DFT results

- Pt2Zn4AlSi (space group P-6m2): HSE06 (remark: doubtful: it includes the strain energy of another functional's geometry) formation energy from the elements -0.56 eV atom⁻¹
- CdSnPAs (space group I2₁2₁2₁, No. 24): r2SCAN+D3(BJ)-ATM formation energy from the elements -0.18 eV atom⁻¹
- Ti₆Mo₂CuNi₃ (space group I4mm, No. 107): HSE06 formation energy from the elements -0.19 eV atom⁻¹
- WTiRh6 (space group P-6m2): MACE-MPA-0 (machine-learned potential) formation energy from the elements -0.44 eV atom⁻¹
- Ag2ZrF6 (space group P-31m): r2SCAN formation energy from the elements -2.76 eV atom⁻¹
- SrRu₂P₂ (space group I4/mmm, No. 139): LAK (remark: doubtful: it includes the strain energy of another functional's geometry) formation energy from the elements -1.00 eV atom⁻¹
- Al₂Cl₂IBr₃ (space group P1, No. 1): MACE-MPA-0+D3(BJ) (machine-learned potential) formation energy from the elements -1.43 eV atom⁻¹
- LaAuMn₂ (space group R3m, No. 160): revTPSS (remark: not the ground state; doubtful: it includes the strain energy of another functional's geometry) formation energy from the elements 0.13 eV atom⁻¹